DFT results

1. AlTi8C4 (I4/m, no. 87): r2SCAN meta-GGA nearest neighbours (Ti–C) 2.09 Å, nearest neighbours (Ti–Al) 2.98 Å
2. Hg2AgBSe4 (I-4, no. 82): r2SCAN+rVV10 nearest neighbours (B–Se) 2.07 Å, nearest neighbours (Ag–Se) 2.60 Å, nearest neighbours (Hg–Se) 2.66 Å
3. α-CdSO4: r2SCAN meta-GGA nearest neighbours (S–O) 1.47 Å, nearest neighbours (Cd–O) 2.24 Å
4. C6H11N9O10 (P21, no. 4): r2SCAN+rVV10 nearest neighbours (H–O) 1.02 Å, nearest neighbours (C–H) 1.08 Å, nearest neighbours (O–N) 1.21 Å, nearest neighbours (C–O) 1.23 Å, nearest neighbours (C–N) 1.29 Å, nearest neighbours (N–N) 1.35 Å
5. pyrochlore Os2Cd2O7: r2SCAN meta-GGA nearest neighbours (Os–O) 1.94 Å, nearest neighbours (Cd–O) 2.21 Å
6. LiInSi2O6 (C2/c): r2SCAN meta-GGA nearest neighbours (Si–O) 1.60 Å, nearest neighbours (Li–O) 1.99 Å, nearest neighbours (In–O) 2.09 Å
7. LiCaAs (Pnma): r2SCAN meta-GGA nearest neighbours (Li–As) 2.61 Å, nearest neighbours (Ca–As) 2.99 Å
8. SnBeAg2S4 (I-42m, no. 121): r2SCAN meta-GGA nearest neighbours (Be–S) 2.14 Å, nearest neighbours (Sn–S) 2.43 Å, nearest neighbours (Ag–S) 2.55 Å
9. AlSO5H (C2/c, no. 15): r2SCAN meta-GGA nearest neighbours (H–O) 0.97 Å, nearest neighbours (S–O) 1.47 Å, nearest neighbours (Al–O) 1.85 Å
10. AlFe2Ge (Fm-3m, no. 225): r2SCAN meta-GGA nearest neighbours (Fe–Al) 2.48 Å, nearest neighbours (Fe–Ge) 2.48 Å
11. V9Se8 (P1, no. 1): r2SCAN meta-GGA nearest neighbours (V–Se) 2.52 Å, nearest neighbours (V–V) 2.55 Å
12. ZnSr2SbAs (Cmc21, no. 36): r2SCAN+rVV10 nearest neighbours (Zn–As) 2.43 Å, nearest neighbours (Zn–Sb) 2.63 Å, nearest neighbours (Sr–As) 3.16 Å
13. Ag2HgGeTe4 (I-42m): r2SCAN+rVV10 nearest neighbours (Ge–Te) 2.62 Å, nearest neighbours (Ag–Te) 2.74 Å, nearest neighbours (Hg–Te) 2.86 Å
14. CrAg2F8 (P-1, no. 2): r2SCAN meta-GGA nearest neighbours (Cr–F) 1.78 Å, nearest neighbours (Ag–F) 2.11 Å
15. GaCoNd3Se7 (P63, no. 173): r2SCAN meta-GGA nearest neighbours (Ga–Se) 2.38 Å, nearest neighbours (Co–Se) 2.60 Å, nearest neighbours (Nd–Se) 2.96 Å
16. SnHgAg2S4 (I-42m, no. 121): r2SCAN+rVV10 nearest neighbours (Sn–S) 2.42 Å, nearest neighbours (Ag–S) 2.53 Å, nearest neighbours (Hg–S) 2.57 Å
17. CoK3O2 (Pnma, no. 62): r2SCAN meta-GGA nearest neighbours (Co–O) 1.74 Å, nearest neighbours (K–O) 2.64 Å
18. Sr3SbBO3 (P63/mmc, no. 194): r2SCAN meta-GGA nearest neighbours (B–O) 1.38 Å, nearest neighbours (Sr–O) 2.55 Å, nearest neighbours (Sr–Sb) 3.42 Å
19. RuNdBa2O6 (C2/m, no. 12): r2SCAN meta-GGA nearest neighbours (Ru–O) 1.96 Å, nearest neighbours (Nd–O) 2.32 Å, nearest neighbours (Ba–O) 2.78 Å
20. alpha-ZnP2: r2SCAN meta-GGA nearest neighbours (P–P) 2.17 Å, nearest neighbours (Zn–P) 2.35 Å
21. CrGaPtO6 (P42nm, no. 102): r2SCAN meta-GGA nearest neighbours (Cr–O) 1.89 Å, nearest neighbours (Ga–O) 1.95 Å, nearest neighbours (Pt–O) 1.95 Å
22. PrRbS2 (R-3m, no. 166): r2SCAN+rVV10 nearest neighbours (Pr–S) 2.89 Å, nearest neighbours (Rb–S) 3.34 Å
23. Sb3O4Cl (P2/c, no. 13): r2SCAN meta-GGA nearest neighbours (Sb–O) 1.97 Å, nearest neighbours (Sb–Cl) 2.97 Å
24. double perovskite RuEuSr2O6: r2SCAN meta-GGA nearest neighbours (Ru–O) 1.95 Å, nearest neighbours (Eu–O) 2.26 Å, nearest neighbours (Sr–O) 2.53 Å
25. Au2V (Immm, no. 71): r2SCAN meta-GGA nearest neighbours (V–Au) 2.80 Å
26. AuLi3O3 (P42/mnm, no. 136): r2SCAN meta-GGA nearest neighbours (Li–O) 1.91 Å, nearest neighbours (Au–O) 1.99 Å
27. V2ErNa3O8 (P21/c, no. 14): r2SCAN meta-GGA nearest neighbours (V–O) 1.66 Å, nearest neighbours (Er–O) 2.23 Å, nearest neighbours (Na–O) 2.25 Å
28. PbSe (Pm-3m): r2SCAN+rVV10 nearest neighbours (Pb–Se) 3.24 Å
29. Sr2BaSb2 (P-3m1, no. 164): r2SCAN+rVV10 nearest neighbours (Sr–Sb) 3.28 Å, nearest neighbours (Ba–Sb) 3.69 Å
30. MgCuGeO4 (Imma, no. 74): r2SCAN meta-GGA nearest neighbours (Ge–O) 1.91 Å, nearest neighbours (Cu–O) 1.97 Å, nearest neighbours (Mg–O) 1.99 Å
31. SrFe3P3O12 (Imma, no. 74): r2SCAN+U nearest neighbours (P–O) 1.52 Å, nearest neighbours (Fe–O) 1.97 Å, nearest neighbours (Sr–O) 2.65 Å
32. Os2Ba6ON6 (R-3, no. 148): r2SCAN meta-GGA nearest neighbours (Os–N) 1.82 Å, nearest neighbours (Ba–O) 2.71 Å